DFT results

r2SCAN+D4 gives neutral V_Se in trigonal Bi4GeSe7 (space group No. 164) a vacancy-induced change in total magnetic moment of 0.00 μB.

r2SCAN meta-GGA gives the (311) surface of orthorhombic AlZr3Ge2Si3 (space group No. 43) a surface energy γ of 1.26 J m-2.

r2SCAN+D4 gives Fr5SbTe4 (space group P1) a crystal density of 4.79 g cm⁻³ and an energy above the convex hull of competing phases of 77 meV/atom.

r2SCAN+rVV10 gives Hf2CS2 (space group P-3m1) an interlayer sliding barrier of 3.82 meV Å⁻² and an interlayer sliding barrier (at the harder gap if there are two) of 3.82 meV Å⁻².

r2SCAN meta-GGA predicts that tetragonal tantalum tungsten carbide (Ta3W4C3) (space group No. 139) has an energy above the convex hull of competing phases of 10 meV/atom.

r2SCANh gives Al7TiV7BO28 (space group P1) a ΔH_f of -2.90 eV/atom.

r2SCAN meta-GGA gives the (021) surface of monoclinic BeB6C (space group No. 12) a surface energy γ of 3.08 J m-2.

r2SCAN+U gives triclinic VFeO4 a Li intercalation capacity of 52 mAh/g.

r2SCAN+U+rVV10 predicts that the (010) surface of monoclinic cesium tungsten oxide (Cs2W2O7) (space group No. 14) has an IP of 4.91 eV.

r2SCAN0 predicts that Ca15CuO16 (space group Immm) has a volume per atom of 13.4 Å³/atom.

r2SCAN meta-GGA predicts that cubic strontium copper iron oxide (Sr4CuFe3O12) (space group No. 229) has a largest atomic magnetic moment of 2.80 μB, a saturation magnetic polarisation J_s of 0.49 T, a magnitude of the spin polarization at the Fermi level of 9 % and an energy by which FM order is favored over the best competing order of 33 meV per magnetic atom.

HSE06 hybrid DFT predicts that orthorhombic GaCdON (space group No. 29) has a theoretical energy gap of 1.67 eV.